Computed values

| Formula | Space group | Theory | B0 [GPa] |
|---|---|---|---|
| rhombohedral In3Li3PdPt3SnTi4 | R3m | r2SCAN+rVV10 | 137 |
| cubic Mo3Re | Pm-3n | r²SCAN | 298 |